Formula, Space group, System, Theory, Result
CuAuSr₂P₂, No. 187, -, LAK, DOS near E_F (about ±0.2 eV) 0.104 states/eV per atom
Pd₅Re, No. 65, +2.4% equibiaxial strain in (001), hybrid DFT (HSE06), theoretical VBM–CBM gap 0.0 eV